Calculations on an N atom (in H3N2; bonded to 2 H and N, and to In of the surface) of the adsorbed product of the step N2H4 → NHNH2* + H* (N2H4 dissociates at a bond to H) on bare InAs(110) (coverage 0.64 per nm²) with r2SCAN+rVV10 (remark: the product may have lower forms) yield a length of the N–H bond of 1.02 Å, a bond length d(N-N) of 1.45 Å, an adsorbate–surface N–In bond length of 2.40 Å and a height along the surface normal, measured from the adsorbate-free slab's topmost heavy atom of 1.1 Å.